[r²SCAN] Y4PtGa3 (Pmm2): g(EF) = 0.80 per eV per atom
[r²SCAN] monoclinic Rh2AuAl8 (C2/m, no. 12): g(EF) = 0.18 per eV per atom
[r²SCAN] orthorhombic Ti3IrCu2 (Cmmm, no. 65): g(EF) = 0.74 per eV per atom
[r²SCAN] orthorhombic Mg2NiRuAs2 (Ibam, no. 72): g(EF) = 0.52 per eV per atom
[r²SCAN] monoclinic Sr3Au2Ge2 (C2/m, no. 12): g(EF) = 0.43 per eV per atom
[r²SCAN] rhombohedral Y8CuSe4S3 (R-3m, no. 166): g(EF) = 0.57 per eV per atom
[r²SCAN] hexagonal Hf2Si (P63/mmc, no. 194): g(EF) = 0.26 per eV per atom
[r²SCAN] ZrTiTe (Pnma): g(EF) = 0.42 per eV per atom